Calculated properties

[DFT-PBE] Zn2Cu [Fd-3m, No. 227]: density of states within about 0.2 eV of the Fermi level = 0.218 states/eV per atom
[DFT-PBEsol] YSbTeSe [R3m], on the lattice of YBiTeSe: density of states within about 0.2 eV of the Fermi level = 0.506 states/eV per atom, mean Fermi velocity = 4.034 10⁵ m/s
[DFT-PBE] Hf2ZrAl [Pmm2, No. 25], (010)-plane biaxial strain: +0.8%: density of states within about 0.2 eV of the Fermi level = 0.879 states/eV per atom, mean Fermi velocity = 2.682 10⁵ m/s, energy relative to the unstrained cell = 1.356 meV/atom, mean in-plane stress, positive in tension = 1.281 GPa
[DFT-PBE] WMoSi4 [P4/mmm], +1% uniaxial strain along [110]: density of states within about 0.2 eV of the Fermi level = 0.084 states/eV per atom